Calculated properties

InAl3As2Sb2 [R3m, No. 160]
functional: MACE-MPA-0+D3(BJ) (machine-learned potential)
second-order elastic constant C44: 21.77 GPa
ν_VRH: 0.324
Vickers hardness HV from an empirical formula: 3.769 GPa
aggregate compressional wave velocity VP: 4.610 km s⁻¹
vt (polycrystal): 2.354 km s⁻¹
θD from the mean sound velocity: 261.3 K

MoCo2Pt [I-4m2, No. 119]
functional: MACE-MPA-0 (machine-learned potential)
second-order elastic constant C44: 133.7 GPa
ν_VRH: 0.304
aggregate compressional wave velocity VP: 5.640 km s⁻¹
vt (polycrystal): 2.994 km s⁻¹
θD from the mean sound velocity: 422.7 K

SrAg2SeTe [P3m1, No. 156]
functional: MACE-MPA-0 (machine-learned potential)
second-order elastic constant C44: 6.79 GPa
ν_VRH: 0.365
aggregate compressional wave velocity VP: 3.045 km s⁻¹
vt (polycrystal): 1.404 km s⁻¹
θD from the mean sound velocity: 155.9 K

Al2TeSe4 [I4/m, No. 87]
functional: HSE06
second-order elastic constant C44: 17.08 GPa
ν_VRH: 0.100
aggregate compressional wave velocity VP: 3.160 km s⁻¹
vt (polycrystal): 2.107 km s⁻¹
θD from the mean sound velocity: 228.8 K

Fe4Ni5 [I4/mmm, No. 139]
functional: MACE-MPA-0 (machine-learned potential)
second-order elastic constant C44: 117.4 GPa
ν_VRH: 0.312
aggregate compressional wave velocity VP: 5.841 km s⁻¹
vt (polycrystal): 3.053 km s⁻¹
θD from the mean sound velocity: 451.4 K

Fe3Co3Ni2 [R-3m]
functional: EAM (force field)
second-order elastic constant C44: 44.94 GPa
ν_VRH: 0.349

Y5RuCu4 [P4/mmm, No. 123]
functional: PET-OMAD-S (machine-learned potential)
second-order elastic constant C44: 36.38 GPa
ν_VRH: 0.299
aggregate compressional wave velocity VP: 4.349 km s⁻¹
vt (polycrystal): 2.329 km s⁻¹
θD from the mean sound velocity: 285.8 K

ScPd2Zn3 [P6/mmm, No. 191]
functional: PET-MAD-S 1.6 (machine-learned potential)
second-order elastic constant C44: 45.74 GPa
ν_VRH: 0.313